We ran DFT-r2SCAN on YMnNi$_2$As$_2$ (yttrium manganese nickel arsenide) (space group No. 164) and found that its signed distance to the hull of all other phases (positive above) is 44 meV per atom and its Fermi-level density of states is 0.47 per eV per atom.

We ran r2SCAN+rVV10 on Zn3NiTe5 (space group P1) and found that its formation energy from the elements is -0.2 eV per atom.

When Sr$_3$Y$_2$Si$_3$ (strontium yttrium silicide) (space group No. 166) is calculated with DFT-r2SCAN, the maximum local moment m$_{max}$ is 0.08 μ_B, the magnetic polarization J is 0.00 T, the absolute DOS spin polarization at E$_F$ is 2 % and the energetic preference for ferromagnetism over the lowest-lying alternative ordering is 15 meV per magnetic atom.

We ran r2SCAN+U on WO$_2$ (tungsten oxide) (space group No. 60) and found that its crystal density is 10.23 g/cc and its signed distance to the hull of all other phases (positive above) is 29 meV per atom. Experimentally, WO2 (monoclinic, P21/c) has a density of 10.82 g/cm³ (X-ray density).

When CaYCuO$_3$ (calcium yttrium copper oxide) (space group No. 11) is calculated with DFT-r2SCAN, the crystal density is 4.47 g/cc and the cohesion energy is 5.89 eV per atom.

When BeBH4 (space group C2/m) is calculated with DFT-r2SCAN, the crystal density is 0.68 g/cc, the signed distance to the hull of all other phases (positive above) is 78 meV per atom and the cohesion energy is 3.27 eV per atom.

When LuMnB$_2$ (lutetium manganese boride) (space group No. 62) is calculated with DFT-r2SCAN, the magnetic moment per atom is 0.0 Bohr magnetons per atom.

We ran DFT-r2SCAN on YNiHfN$_3$ (yttrium nickel hafnium nitride) (space group No. 160) and found that its volume is 14 Å3/atom.